| Formula | System | Method | Remark | ΔE of reaction with adsorbates at infinite separation [eV] |
|---|---|---|---|---|
| reaction Zn(C2H5)(acac)* → Zn(acac)* + C2H5* on Ru(0001) | acac: acetylacetonate | optB88-vdW//rev-vdW-DF2 | this method puts whole depositions too far uphill | -0.17 |
| reaction MoCpCl2* → MoCpCl* + Cl* on Mo(110) | - | RPBE//rev-vdW-DF2 | this method puts whole depositions too far uphill | -0.52 |